First-principles data

CuAgAl2S3Te (space group P1, triclinic), P1 order with 67% unlike pairs | r²SCAN | volume per atom 22 Å3/atom
Hf4Ni3 (space group P6/mmm) | r²SCAN | volume per atom 16 Å3/atom
C4Te6 (space group P21/c, monoclinic), at 2 GPa | rVV10 | volume per atom 25 Å3/atom
nickel trialuminide (space group P63/mmc, hexagonal) | HSE03 | volume per atom 14 Å3/atom